First-principles data

methylated amorphous SiO2 (a model of SiOCH), with 2.8 Si-CH3 and 1.4 OH per nm², carrying the product of O-H* + Ru(cymene)(chd) → O-Ru(cymene)(chd·H)*, reaction Ru(cymene)(chd·H)* + H2 → Ru(chd·H)(H2)* + cymene (with further changes of bonds), 1.45 nm² cell
functional: HSE06-D3(BJ)//r²SCAN+rVV10
remark: not checked against measurements; a lower path may exist; one patch of a glass that a learned potential made; the slab may have a lower form
surface reaction barrier starting from the adsorbed state: 1.35 eV
transition-state energy relative to the separated reactants: 1.26 eV